DFT (PBEsol) predicts that rhombohedral Ga4NPAs2 (R3m, no. 160) (using the Al4NPAs2 cell parameters) has a mean nearest-neighbor separation of 2.233 Å and a mean first-shell distance at the Ga site of 2.308 Å.
DFT (PBEsol) predicts that trigonal In2Ga3AlP6 (P3m1, no. 156) (using the In2Ga3AlAs6 cell parameters) has a mean nearest-neighbor separation of 2.472 Å and an average P-site bond length (4 nearest neighbors) of 2.517 Å.
DFT (PBE) gives LaScBiAlO6 (R3) (+5.4% shear strain between [11-20] and [1-100]) a mean nearest-neighbor separation of 2.039 Å, a d_min(La–first shell) of 2.304 Å and a longest La–neighbour distance in the first coordination sphere of 2.357 Å.
r2SCAN meta-GGA gives monoclinic ZrNb3C2N2 (Pm, no. 6) (using the TaNb3C2N2 cell parameters) a mean nearest-neighbor separation of 2.210 Å and an average Zr-site bond length (6 nearest neighbors) of 2.290 Å.